First-principles data

B1 lead selenide, neutral selenium-on-lead antisite (Se_Pb), 32-site supercell, μ_Pb at the Pb-rich limit / DFT-PBE (remark: doubtful) / formation energy: 3.64 eV
SiO2, (0001) film, about 9 Å thick, with Se for the outermost O / DFT (LDA) / computed band gap: 2.29 eV
BST50 [No. 99], substitutional fluorine impurity at the oxygen site (F_O) (site 3 of 4), sublattice concentration 1/18 / DFT-PBEsol / lattice constant a: 3.958 Å / lattice constant c: 7.872 Å / mean distance from the doped site to its 2 nearest neighbours: 2.145 Å / change in volume per atom: 0.217 %
theta-Al2O3 [C2/m], (100) surface, 17.4 Å film / DFT-PBE / mean distance to the nearest neighbour: 1.803 Å / distance between the film's outermost nuclei: 15.53 Å / shortest distance between two atoms: 1.763 Å
Ti2Te2P [No. 166], ultrathin sheet, 1 layer thick / r²SCAN+rVV10 (remark: doubtful: it includes the strain energy of another functional's geometry) / formation energy: -0.99 eV per atom
Fe2CoAu intermetallic [No. 47], (110) slab, slab thickness = 4.3 Å / DFT-PBE / mean distance to the nearest neighbour: 2.435 Å / distance between the film's outermost nuclei: 2.767 Å / shortest distance between two atoms: 2.344 Å
CaMg2AsN [C2/m] / DFT-PBE (remark: doubtful) / static dielectric constant: 11.5
barium strontium fluoride (BaSrF4) [No. 166], (11-20) slab, slab thickness = 4.3 Å / DFT (LDA) / surface energy: 0.63 J/m²
nickel [No. 225], (001) slab, slab thickness = 3.5 Å / DFT-PBE / surface energy: 2.17 J/m² [measured: Ni (Fm-3m): mean surface energy 1.82 J/m²]
SnGe6Si3 [R3m], Bi substituting for Ge (site 3 of 6), 1 in 18 / PET-OMAD-S (machine-learned potential) / substitution energy: 1.11 eV
W2Mo2S5Se3 [No. 156], neutral tungsten-on-molybdenum antisite (W_Mo) (site 1 of 2), 36 atoms/cell / HSE06@PBE / computed widest gap near the Fermi level: 0.950 eV / computed gap between filled and empty levels: 0.950 eV
tantalum niobium selenide (TaNbSe8) [No. 89], (100) slab, slab thickness = 18.0 Å / DFT-PBE / mean distance to the nearest neighbour: 2.594 Å / distance between the film's outermost nuclei: 15.83 Å / shortest distance between two atoms: 2.536 Å
W4Mo [R-3m], Nb substituting for Mo, 1 in 7 / PET-MAD-S 1.6 (machine-learned potential) / substitution energy: -0.15 eV
FeTeSe [No. 31] / DFT-PBE / formation energy: -0.26 eV per atom
SrCuSb [P63/mmc], Ge substituting for Sb, 1 in 8 / DFT-r2SCAN (remark: doubtful) / substitution energy: 0.99 eV
indium monotelluride, slab cut parallel to the (110) plane, thickness of about 13 Å, with substitution of the outermost In by Pb / DFT-PBEsol / density of states within about 0.2 eV of the Fermi level: 0.339 states/eV per atom
aluminum indium arsenide (AlIn3As4) [No. 215], substitutional titanium impurity at the indium site (Ti_In), sublattice concentration 1/12 / DFT-PBEsol / net spin moment of the cell: 0.926 μB / largest spin moment on one atom: 0.728 μB
scandium gallium oxide (ScGaO3) [No. 161], (11-20) slab, slab thickness = 5.2 Å / DFT (LDA) / computed smallest direct gap: 2.885 eV
titanium tantalum niobium carbide (TiTa3Nb2C3) [No. 8], neutral tantalum-site vacancy (V_Ta) (site 3 of 3), 27 atoms/cell / DFT-PBEsol / density of states within about 0.4 eV of the Fermi level: 0.530 states/eV per atom
In4GaBi5 [I-4m2], (100) surface, 4.8 Å film / WC / electron affinity: 3.69 eV
gold, slab cut parallel to the (311) plane, thickness of about 9 Å, with substitution of the outermost Au by Pt / DFT-r2SCAN / work function: 5.40 eV
ruthenium nickel silicide (RuNi2Si6) [No. 71], (110) slab, slab thickness = 6.3 Å / DFT-PBE / work function: 4.99 eV
Ga4SbP3 [No. 215], substitutional selenium impurity at the phosphorus site (Se_P), sublattice concentration 1/12 / DFT-PBE (remark: doubtful) / net spin moment of the cell: 0.328 μB / largest spin moment on one atom: 0.009 μB
lithium gold phosphide (Li2AuP) [No. 194], substitutional magnesium impurity at the gold site (Mg_Au), 25% Mg doping / PW91 / density of states within about 0.4 eV of the Fermi level: 0.140 states/eV per atom
GaScAlN3 [Imm2] / MACE-MPA-0 (machine-learned potential) / volume: 10.0 Å³ per atom
TiMnGa2 intermetallic [No. 47], (110) slab, slab thickness = 8.8 Å / DFT-PBE (remark: doubtful) / density of states within about 0.2 eV of the Fermi level: 0.844 states/eV per atom / spin polarisation near the Fermi level: -7.37 % / largest spin moment on one atom: 2.845 μB
beta-InGaO3 / DFT (LDA) (remark: doubtful: it includes the strain energy of another functional's geometry) / formation energy: -1.94 eV per atom
Ga4Te3S [P3m1], neutral S-on-Te antisite (site 2 of 3), 32-atom cell, from the pure elements / PBEsol+D3(BJ) (remark: doubtful: it includes the strain energy of another functional's geometry) / formation energy: -0.66 eV
barium disilicide [No. 191], neutral barium-site vacancy (V_Ba), 36 atoms/cell / DFT-PBEsol / density of states within about 0.4 eV of the Fermi level: 0.559 states/eV per atom
LaY2LuO6 [P3m1], Sn substituting for Lu, 1 in 4 / DFT-PBEsol / computed gap between filled and empty levels: 0.000 eV
Mn2ZnAl intermetallic [No. 123] / DFT-PBE / density of states within about 0.2 eV of the Fermi level: 0.673 states/eV per atom / mean Fermi velocity: 3.732 10⁵ m/s / spin polarisation near the Fermi level: -49.21 % / largest spin moment on one atom: 2.575 μB
chalcopyrite LiInTe2 [I-42d], (110) surface, 11.5 Å film / SCAN / ionization potential: 5.86 eV